Formula  Space group  Case  Functional  Remark  Result
beta-Si3N4  P63/m  As on Si's site, charge -1, As relaxed off the site, like an interstitial beside a vacancy, no free-carrier scattering, 1e20 defects/cm³, averaged over directions  r²SCAN + T-matrix and Boltzmann transport  this method missed its lab check on dopants that give free carriers; the defect's scattering is probably a little low; may not be converged in the phonon mesh; this method makes the pure crystal's conductivity far too high  lattice thermal conductivity κ<sub>L</sub> at 300 K for a boundary mean free path of 20 nm 16.7 W/m-K; lattice thermal conductivity κ<sub>L</sub> at 300 K for a boundary mean free path of 100 nm 30.2 W/m-K; lattice thermal conductivity κ<sub>L</sub> at 300 K for a boundary mean free path of 1000 nm 50.9 W/m-K
CH3CH2C adsorbed on Si-terminated C49-TiSi2(021) (axes a < c < b)  -  -  rev-vdW-DF2  this method missed its lab check  formation energy relative to CH<sub>4</sub>(g) and H<sub>2</sub>(g) 1.91 eV
Ti<sub>2</sub>P (titanium phosphide)  P-62m, No. 189  -  RPBE//rev-vdW-DF2  not checked against measurements  enthalpy of formation at 298 K from solid Ti and black phosphorus (harmonic approximation) -1.050 eV/atom
dissociation of adsorbed SiClF<sub>2</sub> into adsorbed SiF<sub>2</sub> and an adsorbed Cl atom on Si-terminated PtSi(011) (axes b < a < c)  -  -  rev-vdW-DF2  this method missed its lab check  forward barrier E<sub>a</sub>,fwd, referenced to the adsorbed reactant 0.35 eV
Si  Fd-3m, No. 227  W interstitial at the interstitial-type Frank partial dislocation, Burgers vector 1/3⟨111⟩, line along ⟨110⟩, fault plane (111), core structure: 5/7 ring, with every atom fourfold, one defect per 15.4 Å of line  HSE06 on r²SCAN geometries  not checked against measurements  equilibrium charge state q at the dislocation core for E<sub>F</sub> = E<sub>VBM</sub> + E<sub>g</sub>/2 0.00 e; most stable charge state in the bulk with the Fermi level at mid-gap 0.00 e; Fermi level above the bulk VBM at which the defect in the bulk changes between charge states +1 and 0 0.37 eV
CuAl  C2/m  stoichiometric crystal, cell with β = 125°  r²SCAN + transition-state theory with r²SCAN vibrations  this method missed its lab check on diffusion in compounds; leaves out a mechanism that could be faster; a lower path may exist  -d ln D/d(1/k<sub>BT</sub>) at 300 °C, D being the net-transport (not tracer) diffusivity of Cu along a 1.86 eV; log₁₀ of the a-axis Cu diffusivity for net mass transport (not the tracer diffusivity) in cm²/s at 100 °C -26.0; log₁₀ of the a-axis Cu diffusivity for net mass transport (not the tracer diffusivity) in cm²/s at 300 °C -17.2; log₁₀ of the a-axis Cu diffusivity for net mass transport (not the tracer diffusivity) in cm²/s at 400 °C -14.8; D<sub>0</sub> of Cu along the a axis for net transport (not tracer diffusion) 0.2 cm²/s; activation volume of the non-tracer, net-transport diffusivity of Cu in the [100] direction 0.60 atomic volumes
gaseous WSCl2  -  name: dichlorosulfidotungsten  ωB97M-V//ωB97X-D3(BJ)  a ground state's spin is unsure  W 5d weight in the excess-electron MO of the relaxed anion 72 %; W 6s weight in the excess-electron MO of the relaxed anion 26 %; excess-electron orbital RMS radius (optimised anion) 1.6 angstrom
the reaction RuCl2(CO)3* + Si(CH3)3* → RuCl(CO)3* + SiCl(CH3)3* on Ru(0001)  -  -  harmonic transition-state theory on rev-vdW-DF2  this method missed its lab check on barriers; an earlier saddle may be higher  log10 of the forward rate constant in s⁻¹ at 200 °C, per site at unit coverages -3.5; log10 of the forward rate constant in s⁻¹ at 300 °C, per site at unit coverages -0.8; log10 of the forward rate constant in s⁻¹ at 400 °C, per site at unit coverages 1.1; log10(k<sub>rev</sub>/s⁻¹) at 300 °C, per site at unit coverages 2.5
gallium- and scandium-doped Pca2_1 ZrO<sub>2</sub> with the two dopants on 3.12% and 3.12% of the cation sites respectively and 1.56% of the O sites vacant for charge compensation  -  fully relaxed, one Zr<sub>30</sub>GaScO<sub>63</sub> SQS, uniform switching through the tetragonal P4_2/nmc structure  DFT (LDA)  not checked against measurements  activation barrier for ferroelectric switching 38.5 meV per formula unit; ΔE(reversed − initial), same dopant site occupancy 32.6 meV per formula unit; ½ΔP on switching, c-axis component 49.5 μC/cm2
clean TiN(100)  -  tricarbonyl(trimethylenemethane)ruthenium adsorbed on a full inhibitor layer of 1-hexyne (bound by BuCCH → C6H9* + ½ H2; 5.6 per nm²), less one molecule per cell,, at a gas pressure of 10 Pa, in a 1.78 nm² simulation cell  transition-state theory on optB88-vdW//r²SCAN+rVV10  not checked against measurements; with estimated vibrations  log10 of the equilibrium fractional coverage of the molecular (non-dissociated) precursor state at 250 °C, ignoring its reactions -7.4
near-interfacial H_i defect in an a-Al<sub>2</sub>O<sub>3</sub>/a-In<sub>3</sub>GaZn<sub>2</sub>O<sub>8</sub> stack  -  z = 0.2 Å into a-Al<sub>2</sub>O<sub>3</sub> (z = 0 at interface 2), nearest bonded atoms 1 O at q = +1 and 1 Ga at q = -1  DFT-r2SCAN  one site in one model; one charge is only metastable; its depth differs with its charge; the same calculation in HSE06 missed its lab check  E(+1/-1) − E<sub>V</sub>, with E<sub>V</sub> of amorphous In<sub>3</sub>GaZn<sub>2</sub>O<sub>8</sub> 2.57 eV
single Ru atom on freestanding monolayer 1H-MoSe<sub>2</sub> with one Mo and three adjacent Se atoms removed from the upper face  -  -  rev-vdW-DF2 on r²SCAN+rVV10 geometries  the same calculation in r2SCAN+rVV10 missed its lab check  E<sub>ads</sub> at the most favorable site, referenced to the isolated atom, positive for binding 7.34 eV; energy at the top of the pass-through barrier, relative to the atom far from the sheet -6.23 eV; relative energy of the deepest site (zero: adatom on pristine sheet) -4.54 eV; transition-state energy for passing through the sheet, relative to an adatom on the pristine sheet -3.43 eV
low-density a-InGaZnO<sub>4</sub> model with ρ = 4.75 g·cm⁻³  -  O atom (bonded to 1 In and 2 Ga; 2.71 Å from the defect) at interstitial H (charge -1; as a hydroxyl; nearest metals Zn at 2.3 Å, Ga at 2.3 Å, In at 2.6 Å, In at 2.8 Å and In at 2.8 Å)  DFT-r2SCAN  not checked against measurements; a learned potential made the glass; it may ionize in a larger cell; metals trap two of the electrons, and in HSE06 such forms are almost never as stable as charge +1; includes a lasting rearrangement of the glass; without the cell's charged background, about 0.2 eV higher per unit of positive charge; with the core hole its sign may differ  initial-state O 1s core-level binding energy shift relative to the O average in the defect-free film 0.12 eV; initial-state contribution to the O 1s binding energy shift, referenced to the same atom with no defect present -0.09 eV
4H-SiC  P6<sub>3</sub>mc, No. 186  oxygen–chlorine defect pair (O<sub>i</sub>–Cl<sub>C</sub>), 4H polytype, charge -1, Cs symmetry, local vibrational mode: the only one found about its light atoms  HSE06 at r²SCAN's lattice  further local modes may be missing  ν<sub>harm</sub> 1050 1/cm
gas-phase dissociative ionization e⁻ + SiCpF → SiF⁺ + Cp + 2 e⁻  -  -  PBE0-D3(BJ)//ωB97X-D3(BJ)  not checked against measurements  E<sub>th</sub> (thermochemical, 0 K) 10.83 eV
a-SiO<sub>2</sub> with an OH site density of 4.1 sites/nm²  -  reaction O-H* + MoOCl4 → O-MoOCl3* + HCl at a full inhibitor layer of bis(dimethylamino)dimethylsilane (bound by SiMe2(NMe2)2 + H* → SiC4H12N* + C2H7N; 2.1 per nm²), at a gas pressure of 10 Pa, in a 1.45 nm² simulation cell  transition-state theory on r²SCAN+rVV10  not checked against measurements; one patch of a glass that a learned potential made; the adsorbed precursor is ionized, so this holds only at about one per cell; the slab has a lower form; with estimated vibrations  Arrhenius activation energy for reaction from the adsorbed state (400 °C) 1.01 eV; log10(A / s⁻¹) for the reaction from the adsorbed state at 400 °C 11.8; log10 of the first-order rate constant for reaction of the adsorbed species, in s⁻¹, at 400 °C 4.2
InMe3 adsorbed on Ge(100)-(2×1), with one OH and one H on each dimer, and every OH on the same side of the row  -  molecularly adsorbed at 0.78 per nm²  ωB97M-V//r²SCAN+rVV10  not checked against measurements; at best metastable, as a reacted form is lower in r2SCAN+rVV10  adsorption energy, negative when adsorption is favourable -1.11 eV
(001)Si/Si<sub>4</sub>O<sub>5</sub>N<sub>2</sub> structure  -  Si atom (bonded to 4 Si at 2.36 to 2.47 Å; 1.9 Å from the defect's centre; 5.9 Å into the Si from the interface) at a Si vacancy (charge -1; spin moment 1 μB; 5.1 Å into the Si from the interface) in a stack  HSE06 ΔSCF  atoms' shifts narrowly missed their lab check; one small model of the interface; the mean of any spin-split line; atoms move off their sites; the defect has rebonded away from its first site; the frozen core made Si's shifts 12% too large in test molecules  ΔE<sub>B</sub>(Si 2p) referenced to the mean E<sub>B</sub> inside the Si without the defect -0.30 eV
amorphous indium gallium zinc oxide with an atomic ratio of In:Ga:Zn = 4:1:1  -  O atom (neighbours In at 2.06 Å (which has 5 O), In at 2.11 Å (5 O), In at 2.12 Å (5 O); 2.57 Å from the defect) at an O vacancy holding one H (charge +1; as H on metal; the missing O was bonded to 2 In and 2 Ga; nearest metals Ga at 1.8 Å, Ga at 2.0 Å, In at 2.3 Å, In at 2.4 Å and Ga at 3.4 Å)  HSE06 ΔSCF on r²SCAN geometries  not checked against measurements; a learned potential made the glass; without the cell's charged background, about 0.2 eV higher per unit of positive charge  O 1s core-level binding energy shift relative to the O average in the defect-free film 0.13 eV
the aqueous equilibrium [AlF2(H2O)4]⁺ + F⁻ ⇌ [AlF3(H2O)3] + H2O  -  -  LC-ωPBE-D3(BJ)/SMD//B3LYP-D4 with no outer waters  the same calculation in ωB97M-V/SMD missed its lab check; the method's mean absolute error on like measurements is 8.8 log units  log K for binding at 25 °C 18.5
aqueous [B(OH)3-OH]⁻  -  initial state, bond at the dash not yet attacked  B3LYP-D4/C-PCM  -  d(B–O) for the bond to the leaving group 1.480 angstrom
Si(nPr)(OMe)3 adsorbed on Si0.5Ge0.5(100)-(2×1), with one H on each dimer atom  -  molecularly adsorbed at 0.41 per nm²  r²SCAN+rVV10  one random arrangement of the alloy  Q<sub>Bader</sub>(adsorbate), net -0.03 e; E<sub>vac</sub>(after adsorption) − E<sub>vac</sub>(before adsorption) -0.24 eV
Ga dangling bond with two As and one O back-bond near the Al<sub>2</sub>O<sub>3</sub>/cation-terminated In<sub>0.5</sub>Ga<sub>0.5</sub>As(001) interface  -  0.5 Å into the In0.5Ga0.5As from interface 1, the upper cation-terminated (001) face of In0.5Ga0.5As against Al2O3, total charge 0, reaction: Ga• + H2 → Ga-H + H  DFT-r2SCAN  one path at one site in one model; the released atom ends up bonded, not free; not checked against measurements  energy barrier from the initial state to the transition state 0.87 eV
an O vacancy near the interface of orthorhombic Hf0.5Zr0.5O2(100) on amorphous SiO2  -  5.7 Å into the orthorhombic Hf0.5Zr0.5O2 from interface 2, at a site bonded to 2 Hf + 1 Zr  DFT-HSE06  one site in one model; a metastable level; the defect moves or rebonds away from this site; a nearby site is lower; a lower state of another sort isn't counted; this method missed its lab check  position of the +2/+1 level above the valence-band top of orthorhombic Hf<sub>0.5</sub>Zr<sub>0.5</sub>O<sub>2</sub> 5.18 eV; transition level below conduction band of orthorhombic Hf0.5Zr0.5O2 (+2/+1) 0.39 eV; E(+2/+1) − E<sub>V</sub>, with E<sub>V</sub> of amorphous SiO<sub>2</sub> 5.55 eV; conduction band minimum of amorphous SiO<sub>2</sub> minus the (+2/+1) charge transition level 1.93 eV